Simulation summary

compound  symmetry  case  method  remark  result
a Si dangling bond (backed by two O and one Si) near the interface of SiO2 on Si(110)  -  1.4 Å into the amorphous SiO2 from interface 1, total charge 0, reaction: Si• + NH3 → Si-NH2 + H  RPBE  one path at one site in one model; the released atom ends up bonded, not free; an end point may not be fully relaxed; the path dips below its end; not checked against measurements  EFS − EIS -0.39 eV
amorphous InGaZnO4 (cooled at 270 K/ps)  -  O vacancy (charge +1; the missing O was bonded to 1 In and 3 Zn; nearest metals In at 1.6 Å, Zn at 1.9 Å, Zn at 2.3 Å, Zn at 2.4 Å and Ga at 3.6 Å)  HSE06 on r²SCAN geometries  not checked against measurements; a learned potential made the glass; this form is never the stable one in HSE06  standard deviation of the full EPR spectrum due to In, Ga and H hyperfine splittings 234.6 mT; standard deviation of the complete electron paramagnetic resonance line shape from hyperfine coupling to all indium, gallium and hydrogen nuclei but the single largest contributor 3.4 mT; normalized participation ratio of the spin density (~170-atom cell) 0.048
a-InGaZnO (In:Ga:Zn = 1:2:1)  -  Zn atom (bonded to 4 O; 2.44 Å from the defect) at interstitial H (charge +1; as a hydroxyl; nearest metals Ga at 2.3 Å, Zn at 2.4 Å, Ga at 2.5 Å, Zn at 2.7 Å and Ga at 2.9 Å)  HSE06 on r²SCAN geometries  such values missed their lab check; a learned potential made the glass  electric quadrupole interaction constant C_Q(⁶⁷Zn) 21.7 MHz
cubic AlRu  Pm-3m, #221  O_{i}, in equilibrium with O2 at 1 bar, compound phases excluded  r2SCAN meta-GGA  not checked against measurements; beyond the dilute limit, so only a formal value  log10 of the equilibrium concentration of dissolved O in atoms per host atom at 100 °C 8.5; log10 of the equilibrium concentration of dissolved O in atoms per host atom at 400 °C 2.7; log10 of the equilibrium concentration of dissolved O in atoms per host atom at 800 °C 0.0